1. a-Co-Hf-Mo-B (13 at.% Hf, 8 at.% Mo and 6 at.% B, balance Co): r²SCAN (remark: a learned potential made the glass) c_v (harmonic, 500 K) 0.323 J/(g K), c_v (harmonic, 600 K) 0.326 J/(g K)
2. non-crystalline Te-As-Ge (34 at.% As and 30 at.% Ge, balance Te): r²SCAN+rVV10 (remark: a learned potential made the glass) c_v (harmonic, 100 K) 0.195 J/(g K), c_v (harmonic, 150 K) 0.228 J/(g K), c_v (harmonic, 200 K) 0.244 J/(g K), c_v (harmonic, 250 K) 0.252 J/(g K), c_v (harmonic, 300 K) 0.256 J/(g K), c_v (harmonic, 400 K) 0.261 J/(g K)